monoclinic CdAl4SbP3Se [#6]
functional: r2SCAN meta-GGA
formation energy: -0.6 eV per atom